Calculated properties

antiperovskite Fe3NiN, uniaxial ε_[110] = +1.5%, ε⊥ = 0
functional: PBEsol
spin polarisation in the vicinity of the Fermi level: -52.50 %
maximum atom-resolved spin moment: 2.333 Bohr magnetons
strain energy per atom: 1.508 meV atom⁻¹
σ_uniaxial (tensile > 0): 4.583 GPa

cubic CaRuO3 (Pm-3m)
functional: PBE
spin polarisation in the vicinity of the Fermi level: -3.47 %
maximum atom-resolved spin moment: 1.284 Bohr magnetons